DFT results

In2AlGaO6 in R3 by SevenNet-l3i5 (machine-learned potential) -> formation energy -1.95 eV/atom
HfRu2IrO8 in P2/m by rev-vdW-DF2 (remark: doubtful: it includes the strain energy of another functional's geometry) -> formation energy -1.72 eV/atom